* Ca2RuZnO6 in I4/m, #87: MACE-MPA-0 (machine-learned potential) E_f -1.97 eV per atom